formula; space group; method; result
MgCa₃PSbI₂; Pm, No. 6; r2SCAN; "density 3.618 g/cm³; mean distance to the nearest neighbour 2.897 Å; lattice constant a 7.619 Å; lattice constant b 4.370 Å; lattice constant c 7.814 Å; β of the conventional cell 103.6 °"
HfSc₂MgO₆; R3̄, No. 148; r2SCAN+D3(BJ)-ATM; mean electron effective mass 3.02 electron masses